Calculated properties

the product complex of the gas-phase ligand exchange MoCl4 + AlH3 → MoHCl3 + AlH2Cl (triplet) was studied in ωB97X-D3(BJ), where its Mayer bond index of the additional Cl–Al bond joining the two reactants equals 0.66, its net charge of the first reactant fragment from Hirshfeld population analysis equals -0.07 e and its spin density summed over the first reactant's atoms equals 1.94.